Computed values

orthorhombic GeSnO₃ (space group Amm2) | PBEsol | computed smallest direct gap: 2.153 eV
tetragonal Y₂GaInN₄ (space group P4̄2m) | PW91 | hole mass (harmonic mean over directions): 1.719 m_e
orthorhombic SnTiCa₂O₆ (space group Pmm2) | revTPSS (remark: doubtful: it includes the strain energy of another functional's geometry) | energy of formation: -2.7 eV per atom
rhombohedral CoZrGe₂Si₂ (space group R3m), cell parameters taken from TiCoGe₂Si₂ | PW91 | computed band gap: 0.0 eV